Simulation summary

cubic yttrium oxide (Ia-3), vanadium-for-yttrium substitution, Y sublattice position coordinated by 6 O atoms, mean separation 2.28 Å, total spin magnetization 1 μB (charge state +1), 2 μB (charge state 0) by HISS (remark: a real capture probably passes through an excited state; the carrier changes its orbital on the way; the host also self-traps holes; from an extrapolated curve; such barriers missed their lab check, and real ones can be far lower) => classical barrier for hole capture at charge state 0 (configuration-coordinate diagram) 0.37 eV
the aqueous equilibrium [Hf(C2H4NO2)2(OH)2(H2O)] ⇌ [Hf(C2H4NO2)2(OH)3]⁻ + H⁺, ligand, in any protonation state: glycinate by PBE0-D3(BJ)/SMD//B3LYP-D4 with no outer waters and a literature proton hydration energy (remark: the same calculation in ωB97M-V/SMD missed its lab check; the method's mean absolute error on like measurements is 4.1 log units) => negative base-10 logarithm of the acid dissociation constant at 25 °C 7.2